First-principles data

## monoclinic HfO2 (P21/c), Ca on Hf's site, net spin 1 μB at charge -1 and 0 μB at charge -2
DD-r2SCAN results
remark: one charge is never the lowest (negative U); the host also self-traps holes; from an extrapolated curve; such barriers missed their lab check, and real ones can be far lower
E_b,p (classical, CC diagram, q = -2 before capture): 0.01 eV
Marcus-theory energy barrier to hole capture, initial charge -2: 0.00 eV